Simulation summary

Hf$_{4}$Ti$_{3}$N$_{7}$ [R3m] by r²SCAN → ΔH$_{f}$ -1.9 eV/atom
Sn2GeSi2C [Cm] by r²SCAN → ΔH$_{f}$ 0.4 eV/atom
ThNiSi [I4$_{1}$md] by GGA-PBEsol → ΔH$_{f}$ -0.8 eV/atom
MgCdZn$_{2}$SeS$_{3}$ [Cm] by r²SCAN (remark: doubtful: it includes the strain energy of another functional's geometry) → ΔH$_{f}$ -1.0 eV/atom
RbNa$_{2}$P [Pmmn] by r²SCAN → ΔH$_{f}$ -0.4 eV/atom
CoPdAu$_{2}$Sn$_{4}$ [C2/m] by r²SCAN → ΔH$_{f}$ -0.2 eV/atom
MgCdSeTe [I2$_{1}$2$_{1}$2$_{1}$] by TPSS → ΔH$_{f}$ -0.8 eV/atom
ZrFeGa [P-62m] by GGA-PBEsol → ΔH$_{f}$ -0.4 eV/atom
Sr$_{4}$Hf$_{4}$O$_{11}$ [Pmm2] by HSE (remark: doubtful: it includes the strain energy of another functional's geometry) → ΔH$_{f}$ -3.3 eV/atom
Hf$_{2}$TaS$_{4}$Se$_{2}$ [C2/m], 2D sheet, 1-layer-thick film by LDA (remark: doubtful: it includes the strain energy of another functional's geometry) → ΔH$_{f}$ -1.4 eV/atom
Sc4Zn6SiGe [Fmm2] by LDA → ΔH$_{f}$ -0.5 eV/atom
Ti$_{5}$WRu$_{6}$ [Immm] by r²SCAN → ΔH$_{f}$ -0.7 eV/atom
Hf$_{2}$Zr$_{3}$C$_{5}$ [C2/m] by SG4 (remark: doubtful: it includes the strain energy of another functional's geometry) → ΔH$_{f}$ -1.0 eV/atom
Ca$_{2}$CdSb$_{2}$ [Pnma] by BEEF-vdW (remark: doubtful: it includes the strain energy of another functional's geometry) → ΔH$_{f}$ -0.8 eV/atom
Zr3NbTi2Ge4 [Amm2] by MS1 (remark: doubtful: it includes the strain energy of another functional's geometry) → ΔH$_{f}$ -0.8 eV/atom
MgZnPb$_{6}$S$_{8}$ [P-1] by LDA (remark: doubtful: it includes the strain energy of another functional's geometry) → ΔH$_{f}$ -0.8 eV/atom
Ti$_{4}$Pd$_{2}$SiGe$_{3}$ [Amm2] by GGA-PBEsol → ΔH$_{f}$ -0.7 eV/atom
Ba$_{2}$MgGa$_{2}$As$_{4}$ [C2/m] by SevenNet-0 (machine-learned potential) → ΔH$_{f}$ -0.8 eV/atom
Cd$_{2}$GeAs$_{4}$ [Pnma] by optB88-vdW (remark: doubtful: it includes the strain energy of another functional's geometry) → ΔH$_{f}$ -0.1 eV/atom
HgZnSSe [Cm] by N12 → ΔH$_{f}$ -0.4 eV/atom
InGa$_{4}$Bi [F-43m] by N12 (remark: doubtful: it includes the strain energy of another functional's geometry) → ΔH$_{f}$ 0.0 eV/atom
Nb$_{4}$SnC$_{2}$P [P-6m2] by GGA-PBEsol → ΔH$_{f}$ -0.7 eV/atom
Mg2BeTeSeS [Cm] by AM05 (remark: doubtful: it includes the strain energy of another functional's geometry) → ΔH$_{f}$ -0.9 eV/atom
VSn$_{2}$TaTe$_{8}$ [P2/m] by r2SCAN+D3(BJ) → ΔH$_{f}$ -0.3 eV/atom